DFT-PBEsol gives a (001) CaTiO3/CaZrO3 perovskite SL (1 and 1 cation planes in turn, stress-free, space group P21, pseudocubic axes a ≤ b, single domain at 0 K and fixed strain) (remark: the same calculation in r2SCAN+rVV10 missed its lab check; the cell is polar, so this may be a frozen ferroelectric's response; r2SCAN+rVV10 overestimates undoped CaTiO3's permittivity) a mean static dielectric constant ε0 of 48.6, a cross-plane static dielectric constant κ of 50.5, an εs along a of 57.4, a b-axis static k value of 38.0 and a zero-frequency relative permittivity for E ∥ c of 50.5. r2SCAN+rVV10 gives monoclinic (P21/c) Hf0.5Zr0.5O2 with Sr on 6.25% of the cation sites and W on 6.25% of the cation sites (stress-free, one quasi-random Hf14Zr14Sr2W2O64 cell) a direction-averaged clamped-strain static permittivity of 20.4, a lowest principal static dielectric constant at constant strain of 16.5, a second-largest principal static permittivity at constant strain of 21.7 and a largest principal low-frequency dielectric constant, clamped (fixed strain) of 23.1. r2SCAN+rVV10 with PBEsol's Born charges and ε∞ gives a rock-salt SrO supercell with 2 of its 16 Sr atoms replaced by Be (one quasi-random cell, stress-free, space group P-1, pseudocubic axes a ≤ b ≤ c, single domain at 0 K and fixed strain) (remark: this method missed its lab check) a mean static dielectric constant ε0 of 14.1, an εs along a of 13.8, a b-axis static k value of 13.7 and a zero-frequency relative permittivity for E ∥ c of 14.6. DFT (LDA) gives centrosymmetric tetragonal P42/nmc ZrO2 with S on 1.56% of the anion positions (stress-free, Zr32O63S cell) (remark: the same calculation in r2SCAN+rVV10 missed its lab check; functionals disagree widely) a direction-averaged clamped-strain static permittivity of 45.5, a lowest principal static dielectric constant at constant strain of 20.9, a second-largest principal static permittivity at constant strain of 54.1 and a largest principal low-frequency dielectric constant, clamped (fixed strain) of 61.6.